Calculated properties

DFT (PBE) run on (110) CoCu2Ti surface (Pmmm), 8.7 Å film (remark: doubtful) finished: density of states within about 0.2 eV of the Fermi level = 0.871 states/eV per atom, spin polarisation near the Fermi level = -30.69 %, largest spin moment on one atom = 1.133 μB
revPBE+D3(BJ) run on HgK3Sb3Zn2 (R32) finished: formation energy = -0.30 eV per atom
r2SCAN meta-GGA run on rhombohedral LiNbO3 (R3c), neutral vacancy on the Nb sublattice, 40-atom cell, from the pure elements (remark: doubtful: it includes the strain energy of another functional's geometry) finished: formation energy = 18.15 eV
optB86b-vdW run on HgPbTe2 (R3m), ultrathin sheet, 1 layer (remark: doubtful) finished: electron affinity = 4.87 eV
DFT-LDA run on (100) AlCoPt surface (I4mm), 5.5 Å film (remark: doubtful: it includes the strain energy of another functional's geometry) finished: surface energy = 2.19 J/m²
r2SCAN meta-GGA run on wolframite NiO4W, neutral vacancy on the Ni sublattice, 24-atom cell (remark: not the ground state) finished: net spin moment of the cell = 4 μB, largest spin moment on one atom = 1.423 μB
SevenNet-l3i5 (machine-learned potential) run on B2 LiPd, Ag substitutional on Pd, 1 in 16 finished: substitution energy = 0.31 eV
rev-vdW-DF2 run on C (R-3m), sheet, 5 layers finished: ionization energy = 4.48 eV; vs observed: C (graphene, P6/mmm): ionisation energy = 4.6 eV (monolayer)